formula  symmetry  method  result
LiCo2O4  No. 15  r2SCAN+U  distance to the next valence band of its spin 0.02 eV
CsNaAgF6  No. 5  r2SCAN  distance to the next valence band of its spin 1.14 eV; distance to the valence top of the other spin 0.98 eV
ScIn2VO6  No. 146  r2SCAN+U  distance to the next valence band of its spin 0.03 eV
Cr2TiO5  C2/c  r2SCAN+U  distance to the next valence band of its spin 0.00 eV
Sr18Ni13O42  No. 1  r2SCAN+U  distance to the next valence band of its spin 0.01 eV; distance to the valence top of the other spin 0.01 eV
Cm3SbO7  No. 63  r2SCAN  distance to the next valence band of its spin 0.01 eV
K2USb2Se6  C2/m  r2SCAN+rVV10  distance to the next valence band of its spin 0.11 eV
KMgCoCl5  No. 15  r2SCAN+U+rVV10  distance to the next valence band of its spin 0.00 eV
C9H12ClCuN5O6  No. 2  r2SCAN+rVV10  distance to the next valence band of its spin 0.05 eV; distance to the valence top of the other spin 0.02 eV
K2VBr4F2  No. 139  r2SCAN+U+rVV10  distance to the next valence band of its spin 0.26 eV
MgCd2MnTe4  No. 25  r2SCAN+rVV10  distance to the next valence band of its spin 0.00 eV
Ag2Mn3Cl8  R-3m  r2SCAN+U  distance to the next valence band of its spin 0.00 eV